Simulation summary

1. clean Ge(001)-2×1, reaction Ga(C2H5)3(g) → Ga(C2H5)2* + C2H5* (dissociative adsorption; the two halves go to the two atoms of one dimer) at whichever two nearby dimer atoms give the lowest path (bare Ge and bare Ge), 2.56 nm² cell: r2SCAN+rVV10 zero-point correction to the adsorption energy before reaction -0.02 eV, zero-point correction to the reaction energy (from the separated reactants to the product) 0.03 eV
2. amorphous HfO2 with 6.7 OH per nm², reaction O-H* + AlMe2Cl → O-AlMeCl* + CH4 (first ligand exchange), 1.19 nm² cell: r2SCAN+rVV10 (remark: includes a rearrangement of the surface; one patch of a glass that a learned potential made; other bonds change too) zero-point correction to the adsorption energy before reaction 0.08 eV
3. otherwise clean 2×4-reconstructed GaP(001) with mixed (heteronuclear) dimers, reaction AsH3(g) + Cl* → AsH2* + HCl(g) (exchange with a surface group; the molecule's H atom bonds to the surface group's Cl atom, and the rest of the molecule stays on the surface) at a surface Ga atom, a neighbouring P is H-terminated, 2.36 nm² supercell: r2SCAN+rVV10 (remark: includes a rearrangement of the surface; that state lies past the path's highest saddle) zero-point correction to the adsorption energy before reaction 0.05 eV